Q: What does r²SCAN give for a neutral iron-site vacancy in gadolinium iron silicide (GdFeSi) (P4/nmm, #129) (relative to the pure elements, supercell of 24 atoms) (remark: doubtful)?
A: The defect formation energy is 0.18 eV.

Task: estimate the PET-OMAD-S (machine-learned potential) result for a neutral gallium-site vacancy (4-fold site) in La-Pd-Ga-Al compound La2Pd4Ga3Al (P-4m2, #115) (relative to the pure elements, supercell of 30 atoms) (remark: doubtful: it relaxed to a cell whose proportions differ from the given one's by over 8%).
Answer: defect formation energy 1.64 eV